First-principles data

At the LDA on rescaled PBEsol geometries level, the (335) surface of Co (space group Fm-3m) (unreconstructed, vicinal to (111)) (remark: not checked against measurements) shows a workfunction of 5.1 eV. As measured, Co (fcc, Fm-3m) has a work function of 5 eV. According to r2SCAN+rVV10, two layers of pseudomorphic Zn on Cu(100) (remark: the added element's arrangement is assumed) has a workfunction of 4.6 eV.